r2SCAN+rVV10 predicts that a surface W atom (bonded to 10 W, and to 3 C of the adsorbate; 0.1 Å above the adsorbate-free surface's top heavy atom) beside intact adsorbed Ru(EtCp)2 on bare W(110) (coverage 0.88 per nm²) (remark: partly dissociated, with a bond stretched by over 18%) has a shortest W–W bond of 2.74 Å, a longest W–W bond of 3.17 Å, a minimum W–C bond distance to the adsorbed species of 2.10 Å and a distance from W to its farthest bonded C neighbour in the adsorbate of 2.42 Å.